ZnGaInO4 [P2/m], Mg_Zn-Zn_Ga pair, Ga and Zn ordered in rows, charge 0, spin 1/2, about C1 symmetry, nucleus: O with 1 Ga at 1.94 Å, 1 Mg at 2.04 Å and 1 Zn at 2.08 Å, with the most spin by r²SCAN on HSE06 geometries → CQ(¹⁷O) -8.19 MHz, Voronoi atomic spin population ρ 0.567 electrons
monoclinic HfO2 [P21/c], Ru_Hf defect, charge -3, spin 1/2, about C1 symmetry, nucleus: O with 3 Hf at 2.04 to 2.13 Å, 3.14 Å from the atom with the most spin by DD-PBE0 on HSE06 geometries (remark: this charge is never the stable one; the sign means little, as η is near 1) → CQ(¹⁷O) 0.71 MHz
alpha-Al2O3 [R-3c], F on O's site, charge 0, spin 1/2, about C2 symmetry, nucleus: O with 4 Al at 1.86 to 1.99 Å, 1.89 Å from the atom with the most spin, mean of 2 alike by r²SCAN on HSE06 geometries (remark: this charge is never the stable one) → CQ(¹⁷O) 2.28 MHz, Voronoi atomic spin population ρ 0.018 electrons
beta-Ga2O3 [C2/m], O_i-O_i pair, charge +1, spin 1/2, about C1 symmetry, nucleus: O with 1 O at 1.31 Å and 1 Ga at 2.02 Å, part of the defect and with the most spin by r²SCAN on HSE06 geometries (remark: this charge is never the stable one) → CQ(¹⁷O) 14.5 MHz, Voronoi atomic spin population ρ 0.486 electrons
Si2N2O [Cmc21], C_N-C_N pair, charge +1, spin 1/2, about C1 symmetry, nucleus: O with 2 Si at 1.59 to 1.63 Å, 2.77 Å from the atom with the most spin by r²SCAN on HSE06 geometries (remark: this charge is never the stable one) → CQ(¹⁷O) -4.60 MHz, Voronoi atomic spin population ρ 0.028 electrons
alpha-quartz SiO2 [P3221], interstitial B, charge +2, spin 1/2, about C1 symmetry, nucleus: O with 2 Si at 1.59 to 1.63 Å, 2.67 Å from the atom with the most spin by r²SCAN on HSE06 geometries (remark: this charge is never the stable one) → CQ(¹⁷O) -5.06 MHz, Voronoi atomic spin population ρ 0.060 electrons
anatase (TiO2), Cu_Ti defect, charge +1, spin 2, about Cs symmetry, nucleus: O with 2 Ti at 1.91 to 1.93 Å and 1 Cu at 1.94 Å, 1.94 Å from the atom with the most spin by r²SCAN on HSE06 geometries (remark: a lower, rearranged state exists) → CQ(¹⁷O) -3.82 MHz, Voronoi atomic spin population ρ 0.132 electrons
bixbyite In2O3 [Ia-3], N on O's site next to N on O's site, charge +3, spin 1/2, about C1 symmetry, nucleus: O with 4 In at 2.12 to 2.23 Å, 2.82 Å from the atom with the most spin by r²SCAN on HSE06 geometries → CQ(¹⁷O) -1.71 MHz, Voronoi atomic spin population ρ 0.024 electrons
HfSiO4 [I41/amd], vacancy of Hf next to interstitial H, charge 0, spin 1/2, about C1 symmetry, nucleus: O with 1 Si at 1.61 Å and 2 Hf at 2.13 to 2.27 Å, 2.73 Å from the atom with the most spin by DD-PBE0 on HSE06 geometries (remark: this charge is never the stable one; the sign means little, as η is near 1) → CQ(¹⁷O) -2.79 MHz
monoclinic ZrO2, C_O defect, charge -1, spin 1/2, on the O site with 4 Zr at a mean 2.21 Å, about C1 symmetry, nucleus: O with 4 Zr at 2.14 to 2.32 Å, 2.69 Å from the atom with the most spin by r²SCAN on HSE06 geometries (remark: this charge is never the stable one) → CQ(¹⁷O) -0.85 MHz, Voronoi atomic spin population ρ 0.037 electrons
ordered Hf0.5Zr0.5O2 [Pc], Fe_Hf defect, polar orthorhombic phase, Hf and Zr in alternate (001) planes, charge 0, spin 3, about C1 symmetry, nucleus: O with 1 Fe at 2.09 Å, 1 Hf at 2.31 Å and 1 Zr at 2.32 Å, 2.09 Å from the atom with the most spin by r²SCAN on HSE06 geometries (remark: a lower, rearranged state exists) → CQ(¹⁷O) -11.6 MHz, Voronoi atomic spin population ρ 0.827 electrons
cubic Y2O3 [Ia-3], vacancy of Y, charge +1, spin 1, on the Y site with 6 O at a mean 2.28 Å, about C1 symmetry, nucleus: O with 1 O at 1.32 Å and 2 Y at 2.58 to 2.62 Å, 3.84 Å from the atom with the most spin, mean of 2 alike by HSE (remark: the state is in doubt; the sign means little, as η is near 1) → CQ(¹⁷O) 15.0 MHz, EFG asymmetry parameter η 0.93
B4 ZnO, F_O-Vac_Zn pair, charge +1, spin 1, about Cs symmetry, nucleus: O with 3 Zn at 2.00 to 2.02 Å, with the most spin, mean of 2 alike by r²SCAN on HSE06 geometries → CQ(¹⁷O) -6.72 MHz, Voronoi atomic spin population ρ 0.564 electrons
tetragonal SrTiO3 [I4/mcm], Cu on Ti's site, charge -1, spin 1, about C1 symmetry, nucleus: O with 2 Ti at 1.95 to 2.00 Å and 2 Sr at 2.68 to 2.69 Å, 5.84 Å from the atom with the most spin, mean of 2 alike by r²SCAN on HSE06 geometries (remark: some of the distortion may be the host's own) → CQ(¹⁷O) -1.20 MHz, Voronoi atomic spin population ρ 0.014 electrons